Q: What does r2SCAN+D4 give for CsLiF2 (space group P4/mmm) (remark: doubtful: it includes the strain energy of another functional's geometry)?
A: The LiF–CsF mixing energy (Fm-3m endmembers as reference) is 553.7 meV/atom.